Calculated properties

elemental silicon (Si), S(Si)-Nᵢ pair, net spin moment: 0 μB for charge +1, 1 μB for charge 0
functional: DD-r²SCAN + one-dimensional multiphonon theory with HSE06 coupling
remark: depends on the cell's size; from an extrapolated curve; near or past the s-wave limit, so it only shows fast capture; such values missed their lab check badly, and real capture can be far faster
electron capture cross-section σn at room temperature via direct multiphonon emission, defect charge q = +1 before capture: 1.3e-13 cm²